DFT results

Compound & Symmetry & Functional & Result & measured \\
\hline
Sc$_{3}$SbO$_{7}$ & R$\bar{3}$ & r2SCAN & mass per unit volume 4.89 g cm⁻³; cohesive energy E$_{c}$ 6.20 eV per atom & - \\
cadmium polonide & F$\bar{4}$3m & r2SCAN & mass per unit volume 6.94 g cm⁻³; energy above the lowest-energy combination of other phases -220 meV per atom; cohesive energy E$_{c}$ 1.99 eV per atom; total DOS at the Fermi energy 0.00 per eV per atom & density = 7.2 g/cm³ (sphalerite) \\
CsHgBi & P6$_{3}$/mmc & r2SCAN+rVV10 & mass per unit volume 7.18 g cm⁻³; energy above the lowest-energy combination of other phases -33 meV per atom; cohesive energy E$_{c}$ 1.77 eV per atom; total DOS at the Fermi energy 0.07 per eV per atom & - \\
ThIrSi & P6$_{3}$/mmc & r2SCAN & mass per unit volume 12.02 g cm⁻³; cohesive energy E$_{c}$ 6.99 eV per atom; total DOS at the Fermi energy 0.884 per eV per atom & - \\
Y$_{2}$SiI & Fd$\bar{3}$m & r2SCAN & mass per unit volume 4.84 g cm⁻³; energy above the lowest-energy combination of other phases 67 meV per atom; cohesive energy E$_{c}$ 4.59 eV per atom; total DOS at the Fermi energy 0.40 per eV per atom & - \\
SrMgZn$_{4}$P$_{4}$ & P2$_{1}$/m & r2SCAN & mass per unit volume 4.36 g cm⁻³; energy above the lowest-energy combination of other phases 22 meV per atom; cohesive energy E$_{c}$ 2.93 eV per atom & - \\
Sc$_{3}$IF$_{8}$ & I4mm & r2SCAN & mass per unit volume 3.14 g cm⁻³; energy above the lowest-energy combination of other phases 60 meV per atom; cohesive energy E$_{c}$ 5.58 eV per atom & - \\
potassium hexabromoselenate(IV) & P4/mnc & r2SCAN+rVV10 & mass per unit volume 3.83 g cm⁻³; energy above the lowest-energy combination of other phases -49 meV per atom; cohesive energy E$_{c}$ 2.51 eV per atom & - \\
cubic double perovskite barium yttrium tantalate & - & r2SCAN & mass per unit volume 7.03 g cm⁻³; energy above the lowest-energy combination of other phases -84 meV per atom; cohesive energy E$_{c}$ 6.80 eV per atom & - \\
AuIn$_{2}$ & Fm$\bar{3}$m & r2SCAN & mass per unit volume 9.99 g cm⁻³; cohesive energy E$_{c}$ 3.05 eV per atom; total DOS at the Fermi energy 0.328 per eV per atom & density = 10.3 g/cm³ \\
Zr$_{3}$W$_{2}$NiSi$_{3}$ & Amm2 & r2SCAN & mass per unit volume 8.95 g cm⁻³; energy above the lowest-energy combination of other phases 56 meV per atom; cohesive energy E$_{c}$ 6.45 eV per atom; total DOS at the Fermi energy 0.33 per eV per atom & - \\
CsRb(N$_{3}$)Br & P4/nmm & r2SCAN & mass per unit volume 3.53 g cm⁻³; energy above the lowest-energy combination of other phases 16 meV per atom; cohesive energy E$_{c}$ 3.64 eV per atom & - \\
WReB & Ima2 & r2SCAN & mass per unit volume 17.77 g cm⁻³; cohesive energy E$_{c}$ 7.50 eV per atom; total DOS at the Fermi energy 0.48 per eV per atom & - \\
KTbGeS$_{4}$ & P2$_{1}$ & r2SCAN & mass per unit volume 3.69 g cm⁻³; energy above the lowest-energy combination of other phases -25 meV per atom & - \\
Rb$_{2}$Ca$_{2}$SbAs & P4mm & r2SCAN+rVV10 & mass per unit volume 3.32 g cm⁻³; energy above the lowest-energy combination of other phases 9 meV per atom; cohesive energy E$_{c}$ 3.00 eV per atom & - \\
LiInH$_{4}$ & I4$_{1}$/a & r2SCAN+rVV10 & mass per unit volume 3.18 g cm⁻³; energy above the lowest-energy combination of other phases 154 meV per atom; cohesive energy E$_{c}$ 2.28 eV per atom & - \\
Ni$_{2}$InSb & Pmma & r2SCAN & mass per unit volume 8.62 g cm⁻³; cohesive energy E$_{c}$ 3.77 eV per atom; total DOS at the Fermi energy 0.39 per eV per atom & - \\
RbLuHgSe$_{3}$ & Cmcm & r2SCAN+rVV10 & mass per unit volume 6.77 g cm⁻³; energy above the lowest-energy combination of other phases 23 meV per atom; cohesive energy E$_{c}$ 3.75 eV per atom & - \\
gallium(I) tetrachloroaluminate & Pnma & r2SCAN+D4 & mass per unit volume 2.40 g cm⁻³; energy above the lowest-energy combination of other phases 25 meV per atom & - \\
Ho$_{2}$ScTaO$_{7}$ & Imma & r2SCAN & mass per unit volume 8.11 g cm⁻³; energy above the lowest-energy combination of other phases 41 meV per atom & - \\
YScS$_{2}$ & P6$_{3}$/mmc & r2SCAN & mass per unit volume 4.21 g cm⁻³; energy above the lowest-energy combination of other phases 21 meV per atom; total DOS at the Fermi energy 0.43 per eV per atom & - \\
lanthanum oxytelluride & I4/mmm & r2SCAN & mass per unit volume 6.47 g cm⁻³; energy above the lowest-energy combination of other phases -220 meV per atom & - \\
marcasite-type FeP2 & Pnnm & r2SCAN & mass per unit volume 5.19 g cm⁻³; energy above the lowest-energy combination of other phases -37 meV per atom; cohesive energy E$_{c}$ 4.25 eV per atom & density = 5.12 g/cm³ (X-ray) \\
Cs$_{2}$ScGaI$_{6}$ & R$\bar{3}$ & r2SCAN+rVV10 & mass per unit volume 4.45 g cm⁻³; energy above the lowest-energy combination of other phases 55 meV per atom; cohesive energy E$_{c}$ 3.12 eV per atom & - \\